IrAsP (P21/c) by HSE06 + spin-orbit coupling -> undoped Seebeck coefficient (best conducting, 600 K) 820 μV/K, undoped Seebeck coefficient (best conducting, 900 K) 594 μV/K, undoped Seebeck coefficient (second, 600 K) 751 μV/K, undoped Seebeck coefficient (second, 900 K) 556 μV/K, undoped Seebeck coefficient (third, 600 K) -64 μV/K, undoped Seebeck coefficient (third, 900 K) 3 μV/K
ScInTe3 (Cmc21) by r²SCAN + spin-orbit coupling (remark: The undoped crystal's own electrons and holes change the coefficient by 10 μV/K or more up to 10¹⁸ per cm³ at 600 K and up to 10¹⁹ at 900 K, and the second set's often at heavier doping and lower temperature too. Those values hang on the gap, and on giving electrons and holes the same relaxation time. r2SCAN usually makes a gap too narrow. HSE06 gives these bands a gap of 0.86 eV) -> undoped Seebeck coefficient (a, 300 K) 401 μV/K, undoped Seebeck coefficient (a, 600 K) 171 μV/K, undoped Seebeck coefficient (a, 900 K) 110 μV/K, undoped Seebeck coefficient (b, 300 K) 927 μV/K, undoped Seebeck coefficient (b, 600 K) 527 μV/K, undoped Seebeck coefficient (b, 900 K) 396 μV/K
SrYAuSe3 (P21/m) by r²SCAN + spin-orbit coupling (remark: The undoped crystal's own electrons and holes change the coefficient by 10 μV/K or more up to 10¹⁹ per cm³ at 600 K and up to 10¹⁹ at 900 K, and the second set's often at heavier doping and lower temperature too. Those values, of which some even have their sign reversed, hang on the gap, and on giving electrons and holes the same relaxation time. r2SCAN usually makes a gap too narrow. HSE06 gives these bands a gap of 0.91 eV) -> undoped Seebeck coefficient (third, 300 K) -526 μV/K, undoped Seebeck coefficient (third, 600 K) -243 μV/K, undoped Seebeck coefficient (third, 900 K) -134 μV/K
Nb2Rh2GaSb (I-42d) by HSE06 + spin-orbit coupling -> undoped Seebeck coefficient (a, 600 K) -178 μV/K, undoped Seebeck coefficient (a, 900 K) -184 μV/K, undoped Seebeck coefficient (c, 600 K) -537 μV/K, undoped Seebeck coefficient (c, 900 K) -390 μV/K
NiP2Se6 (C2) by r²SCAN + spin-orbit coupling (remark: The undoped crystal's own electrons and holes change the coefficient by 10 μV/K or more up to 10¹⁸ per cm³ at 300 K, up to 10²⁰ at 600 K and up to 10²¹ at 900 K, and the second set's often at heavier doping and lower temperature too. Those values, of which some even have their sign reversed, hang on the gap, and on giving electrons and holes the same relaxation time. r2SCAN usually makes a gap too narrow. HSE06 gives these bands a gap of 0.56 eV) -> undoped Seebeck coefficient (third, 300 K) -405 μV/K, undoped Seebeck coefficient (third, 600 K) -272 μV/K, undoped Seebeck coefficient (third, 900 K) -199 μV/K
TeSe2 (P-3m1) by r²SCAN + spin-orbit coupling (remark: The undoped crystal's own electrons and holes change the coefficient by 10 μV/K or more up to 10¹⁹ per cm³ at 300 K, up to 10²⁰ at 600 K and up to 10²⁰ at 900 K, and the second set's often at heavier doping and lower temperature too. Those values hang on the gap, and on giving electrons and holes the same relaxation time. r2SCAN usually makes a gap too narrow. HSE06 gives these bands a gap of 0.15 eV) -> undoped Seebeck coefficient (300 K) 7 μV/K, undoped Seebeck coefficient (600 K) 26 μV/K, undoped Seebeck coefficient (900 K) 24 μV/K
SrMg5Bi4 (P-3m1) by r²SCAN + spin-orbit coupling (remark: The undoped crystal's own electrons and holes change the coefficient by 10 μV/K or more up to 10¹⁹ per cm³ at 300 K, up to 10²⁰ at 600 K and up to 10²⁰ at 900 K, and the second set's often at heavier doping and lower temperature too. Those values, of which some even have their sign reversed, hang on the gap, and on giving electrons and holes the same relaxation time. r2SCAN usually makes a gap too narrow. HSE06 gives these bands no gap) -> undoped Seebeck coefficient (a, 300 K) -240 μV/K, undoped Seebeck coefficient (a, 600 K) -170 μV/K, undoped Seebeck coefficient (a, 900 K) -141 μV/K, undoped Seebeck coefficient (c, 300 K) 136 μV/K, undoped Seebeck coefficient (c, 600 K) 96 μV/K, undoped Seebeck coefficient (c, 900 K) 90 μV/K
BiInTe (Pnma) by r²SCAN + spin-orbit coupling (remark: The undoped crystal's own electrons and holes change the coefficient by 10 μV/K or more up to 10¹⁹ per cm³ at 600 K and up to 10²⁰ at 900 K, and the second set's often at heavier doping and lower temperature too. Those values, of which some even have their sign reversed, hang on the gap, and on giving electrons and holes the same relaxation time. r2SCAN usually makes a gap too narrow. HSE06 gives these bands a gap of 0.37 eV) -> undoped Seebeck coefficient (c, 300 K) -260 μV/K, undoped Seebeck coefficient (c, 600 K) -124 μV/K, undoped Seebeck coefficient (c, 900 K) -119 μV/K
In2GeS (I-42d) by HSE06 + spin-orbit coupling -> undoped Seebeck coefficient (a, 600 K) -458 μV/K, undoped Seebeck coefficient (a, 900 K) -290 μV/K, undoped Seebeck coefficient (c, 600 K) -450 μV/K, undoped Seebeck coefficient (c, 900 K) -279 μV/K
GeSi3 (P-4m2) by r²SCAN + spin-orbit coupling (remark: The undoped crystal's own electrons and holes change the coefficient by 10 μV/K or more up to 10¹⁸ per cm³ at 600 K and up to 10¹⁹ at 900 K, and the second set's often at heavier doping and lower temperature too. Those values hang on the gap, and on giving electrons and holes the same relaxation time. r2SCAN usually makes a gap too narrow. HSE06 gives these bands a gap of 0.89 eV) -> undoped Seebeck coefficient (a, 300 K) 280 μV/K, undoped Seebeck coefficient (a, 600 K) 190 μV/K, undoped Seebeck coefficient (a, 900 K) 119 μV/K, undoped Seebeck coefficient (c, 300 K) -218 μV/K, undoped Seebeck coefficient (c, 600 K) -54 μV/K, undoped Seebeck coefficient (c, 900 K) -2 μV/K
ordered In0.875Al0.125P (F-43m) by r²SCAN + spin-orbit coupling -> undoped Seebeck coefficient (900 K) -419 μV/K
SnTa3S6 (P63/mcm) by HSE06 + spin-orbit coupling -> undoped Seebeck coefficient (300 K) 10 μV/K, undoped Seebeck coefficient (600 K) 19 μV/K, undoped Seebeck coefficient (900 K) 28 μV/K
AgCuZrTe3 (C2/m) by HSE06 + spin-orbit coupling -> undoped Seebeck coefficient (third, 300 K) 688 μV/K, undoped Seebeck coefficient (third, 600 K) 433 μV/K, undoped Seebeck coefficient (third, 900 K) 326 μV/K
PbZrO4 (I41md) by r²SCAN + spin-orbit coupling -> undoped Seebeck coefficient (900 K) -604 μV/K
ZrBeSi (P63/mmc) by r²SCAN + spin-orbit coupling (remark: The undoped crystal's own electrons and holes change the coefficient by 10 μV/K or more up to 10²¹ per cm³ at 300 K, up to 10²¹ at 600 K and up to 10²¹ at 900 K, and the second set's often at heavier doping and lower temperature too. Those values, of which some even have their sign reversed, hang on the overlap, and on giving electrons and holes the same relaxation time. HSE06 gives these bands no gap) -> undoped Seebeck coefficient (a, 300 K) -19 μV/K, undoped Seebeck coefficient (a, 600 K) -14 μV/K, undoped Seebeck coefficient (a, 900 K) -10 μV/K, undoped Seebeck coefficient (c, 300 K) -9 μV/K, undoped Seebeck coefficient (c, 600 K) -17 μV/K, undoped Seebeck coefficient (c, 900 K) -24 μV/K
BiInS3 (P21/m) by r²SCAN + spin-orbit coupling (remark: The undoped crystal's own electrons and holes change the coefficient by 10 μV/K or more up to 10¹⁸ per cm³ at 900 K, and the second set's often at heavier doping and lower temperature too. Those values hang on the gap, and on giving electrons and holes the same relaxation time. r2SCAN usually makes a gap too narrow. HSE06 gives these bands a gap of 1.39 eV) -> undoped Seebeck coefficient (600 K) -294 μV/K, undoped Seebeck coefficient (900 K) -132 μV/K
Cu2MgSnTe4 (I-42m) by r²SCAN + spin-orbit coupling (remark: The undoped crystal's own electrons and holes change the coefficient by 10 μV/K or more up to 10¹⁹ per cm³ at 600 K and up to 10²⁰ at 900 K, and the second set's often at heavier doping and lower temperature too. Those values, of which some even have their sign reversed, hang on the gap, and on giving electrons and holes the same relaxation time. r2SCAN usually makes a gap too narrow. HSE06 gives these bands a gap of 0.75 eV) -> undoped Seebeck coefficient (300 K) -177 μV/K, undoped Seebeck coefficient (600 K) -78 μV/K, undoped Seebeck coefficient (900 K) -28 μV/K
Zn7P10 (Fdd2) by r²SCAN + spin-orbit coupling -> undoped Seebeck coefficient (900 K) -431 μV/K
InSiP3 (Pnma) by r²SCAN + spin-orbit coupling (remark: The undoped crystal's own electrons and holes change the coefficient by 10 μV/K or more up to 10¹⁸ per cm³ at 300 K, up to 10¹⁹ at 600 K and up to 10²⁰ at 900 K, and the second set's often at heavier doping and lower temperature too. Those values, of which some even have their sign reversed, hang on the gap, and on giving electrons and holes the same relaxation time. r2SCAN usually makes a gap too narrow. HSE06 gives these bands a gap of 0.50 eV) -> undoped Seebeck coefficient (300 K) -73 μV/K, undoped Seebeck coefficient (600 K) -44 μV/K, undoped Seebeck coefficient (900 K) -31 μV/K
Ba2SrIn2As4 (C2/m) by HSE06 + spin-orbit coupling -> undoped Seebeck coefficient (best conducting, 600 K) -704 μV/K, undoped Seebeck coefficient (best conducting, 900 K) -503 μV/K, undoped Seebeck coefficient (second, 600 K) 415 μV/K, undoped Seebeck coefficient (second, 900 K) 366 μV/K, undoped Seebeck coefficient (third, 600 K) 50 μV/K, undoped Seebeck coefficient (third, 900 K) 30 μV/K
Cu2SiS3 (Imm2) by HSE06 + spin-orbit coupling -> undoped Seebeck coefficient (a, 600 K) -389 μV/K, undoped Seebeck coefficient (a, 900 K) -320 μV/K, undoped Seebeck coefficient (b, 600 K) -928 μV/K, undoped Seebeck coefficient (b, 900 K) -593 μV/K, undoped Seebeck coefficient (c, 600 K) 586 μV/K, undoped Seebeck coefficient (c, 900 K) 425 μV/K
Hg2GeSiAs4 (I-4) by r²SCAN + spin-orbit coupling (remark: The undoped crystal's own electrons and holes change the coefficient by 10 μV/K or more up to 10¹⁹ per cm³ at 300 K, up to 10¹⁹ at 600 K and up to 10²⁰ at 900 K, and the second set's often at heavier doping and lower temperature too. Those values, of which some even have their sign reversed, hang on the gap, and on giving electrons and holes the same relaxation time. r2SCAN usually makes a gap too narrow) -> undoped Seebeck coefficient (a, 300 K) -33 μV/K, undoped Seebeck coefficient (a, 600 K) -36 μV/K, undoped Seebeck coefficient (a, 900 K) -48 μV/K, undoped Seebeck coefficient (c, 300 K) -69 μV/K, undoped Seebeck coefficient (c, 600 K) -48 μV/K, undoped Seebeck coefficient (c, 900 K) -44 μV/K
HgIn4P4S (R3m) by HSE06 + spin-orbit coupling -> undoped Seebeck coefficient (600 K) -748 μV/K, undoped Seebeck coefficient (900 K) -489 μV/K
GeRuSe (Pmn21) by HSE06 + spin-orbit coupling -> undoped Seebeck coefficient (600 K) -13 μV/K, undoped Seebeck coefficient (900 K) -42 μV/K